r2SCAN gives the point defect $\mathrm{Ge_{Al}}$ in AlV$_2$C [#194] a magnetic moment of Ge of 0 μB, a relaxation volume of -1.1 Å³, a shortest Ge-V distance of 2.70 Å and a shortest Ge-Al distance of 2.92 Å.